Simulation summary

DFT-PBEsol gives neutral Vac_Pd in Hf₂Ni₉Pd (space group P4/mmm, #123) (48 atoms per supercell) a DOS within ~0.4 eV of EF of 1.016 states/eV per atom, a spin polarisation of the electronic states near the Fermi level of -23.12 % and a highest spin magnetic moment among all atomic sites of 0.488 Bohr magnetons.
DFT-HSE06 predicts that Ni_Pt in AlGaPt₂Sr (space group I-4m2, #119) (substituted fraction x = 1/10) has a DOS within ~0.4 eV of EF of 0.389 states/eV per atom.
r2SCAN+rVV10 gives Mo4Ni3 (space group Cmmm) (remark: doubtful: the cells may be in different spin or electronic states, so their differences needn't come from the stated change) a DOS within ~0.4 eV of EF of 1.089 states/eV per atom.
TM predicts that BN₂Ti₄ (space group Cmcm, #63) has a DOS within ~0.4 eV of EF of 0.472 states/eV per atom.
BEEF-vdW gives neutral Sn_Si (next to 4 Ge) in C₂Ge₆Si₇Sn (space group Imm2, #44) (32 atoms per supercell) a DOS within ~0.4 eV of EF of 0.202 states/eV per atom.
r2SCAN+SOC gives Rh_Bi in anti-ThCr2Si2-type BiLa₂O₂ (substituted fraction x = 1/5) a DOS within ~0.4 eV of EF of 0.188 states/eV per atom.
DFT (LDA) gives Pt5Cu7 (space group P3m1) a DOS within ~0.4 eV of EF of 0.532 states/eV per atom.
HISS gives a vanadium-for-Ti substitution in perovskite AlCTi₃ (substituted fraction x = 1/24) a DOS within ~0.4 eV of EF of 0.456 states/eV per atom.
AM05 gives Pt substituting for Y in AlB2-type YB2 (space group P6/mmm) (1 in 18) a DOS within ~0.4 eV of EF of 0.325 states/eV per atom.
DFT-HSE06 gives YRh2Zn3 (space group P6/mmm) a DOS within ~0.4 eV of EF of 0.398 states/eV per atom.
DFT (LDA) predicts that Ir2InO6 (space group P-31m) has a DOS within ~0.4 eV of EF of 0.751 states/eV per atom and a highest spin magnetic moment among all atomic sites of 0.002 Bohr magnetons.
mBEEF predicts that neutral Pd_Ge in GePd₂ (space group I4/mmm, #139) (24 atoms per supercell) has a DOS within ~0.4 eV of EF of 0.360 states/eV per atom.
rev-vdW-DF2 predicts that Mg_Ti in Te₄TiZr (space group P2/m, #10) (substituted fraction x = 1/4) has a DOS within ~0.4 eV of EF of 0.364 states/eV per atom.
DFT-PBEsol gives Sc substituting for V in WVS4 (space group P-3m1) (1 in 6) a DOS within ~0.4 eV of EF of 0.292 states/eV per atom, a spin polarisation of the electronic states near the Fermi level of -11.22 %, a total magnetization of the cell of 2.154 Bohr magnetons and a highest spin magnetic moment among all atomic sites of 0.883 Bohr magnetons.
N12 predicts that L21 AlNbRu₂ has a DOS within ~0.4 eV of EF of 0.127 states/eV per atom.
DFT-r2SCAN predicts that Sn substituting for Ti (site 2 of 2) in Zr2Ti4NbN7 (space group R-3m) (8.33% Sn) has a DOS within ~0.4 eV of EF of 0.397 states/eV per atom.
r2SCAN+SOC gives P_C (site 3 of 3) in C₃Si₄Sn₃ (space group P1, #1) (substituted fraction x = 1/9) a DOS within ~0.4 eV of EF of 0.183 states/eV per atom.
DFT-r2SCAN gives neutral Heᵢ in Fe₆GaMn (space group P-6m2, #187) (24 atoms per supercell) a DOS within ~0.4 eV of EF of 0.718 states/eV per atom, a spin polarisation of the electronic states near the Fermi level of -41.39 %, a total magnetization of the cell of 54.07 Bohr magnetons and a highest spin magnetic moment among all atomic sites of 3.437 Bohr magnetons.
BEEF-vdW predicts that Zn_Si in GeLa₂Ni₂Si (space group P4mm, #99) (substituted fraction x = 1/4) has a DOS within ~0.4 eV of EF of 0.886 states/eV per atom.
r2SCAN+rVV10 predicts that Si_Sn in romarchite (tin monoxide) (substituted fraction x = 1/16) has a DOS within ~0.4 eV of EF of 0.069 states/eV per atom.
optPBE-vdW predicts that K substituting for Ba (site 1 of 2) in 6H-BaRuO3 (space group P63/mmc) (1 in 6) has a DOS within ~0.4 eV of EF of 0.705 states/eV per atom.
r2SCAN+rVV10 gives Hg_Cu (site 1 of 2) in AsCu₃S₄ (space group I-42m, #121) (substituted fraction x = 1/15) a DOS within ~0.4 eV of EF of 0.208 states/eV per atom.
DFT-PBEsol gives TiWCo8Al2 (space group P3m1) a DOS within ~0.4 eV of EF of 1.262 states/eV per atom, a spin polarisation of the electronic states near the Fermi level of -9.44 % and a highest spin magnetic moment among all atomic sites of 0.778 Bohr magnetons.
DFT (LDA) predicts that Pt_Fe in Fe₂PSiY (space group I4mm, #107) (substituted fraction x = 1/10) has a DOS within ~0.4 eV of EF of 0.562 states/eV per atom.
DFT-r2SCAN gives Ba₂Ge₂MgZn (space group C2/m, #12) a DOS within ~0.4 eV of EF of 0.218 states/eV per atom and a mixing energy relative to BaZnGe and BaMgGe in the P63/mmc structure of 14.72 meV/atom.
r2SCAN+D3(BJ)-ATM+SOC predicts that AuBaGeIn₂ (space group I4mm, #107) has a DOS within ~0.4 eV of EF of 0.332 states/eV per atom.
DFT-PBEsol predicts that Li2NbF6 (space group C2/m) (remark: doubtful: the average over energy may be far from the value at the Fermi level itself, and can even change the other way) has a DOS within ~0.4 eV of EF of 0.880 states/eV per atom.
SOGGA predicts that Zn substituting for In (site 2 of 2) in InGaSb2 (space group C222) (1 in 9) (remark: doubtful: the cells may differ in a second way, such as a distortion that only some of them made, so their differences needn't come from the stated change) has a DOS within ~0.4 eV of EF of 0.438 states/eV per atom.
DFT-PBEsol predicts that Ag₂CoSe₈Sn₃ (space group R-3m, #166) has a DOS within ~0.4 eV of EF of 0.270 states/eV per atom, a spin polarisation of the electronic states near the Fermi level of 18.51 % and a highest spin magnetic moment among all atomic sites of 0.567 Bohr magnetons.
DFT-r2SCAN predicts that Au_Pt in HfNi₄Pt (space group F-43m, #216) (substituted fraction x = 1/4) has a DOS within ~0.4 eV of EF of 0.956 states/eV per atom.
BEEF-vdW gives neutral Ta_Al in Al₂C₄Ta₅Ti (space group P-3m1, #164) (48 atoms per supercell) a DOS within ~0.4 eV of EF of 0.296 states/eV per atom.
DFT (LDA) predicts that C substituting for N (next to 3 Ga and 1 In) in InGa3N3As (space group Cm) (1 in 12) has a DOS within ~0.4 eV of EF of 0.100 states/eV per atom.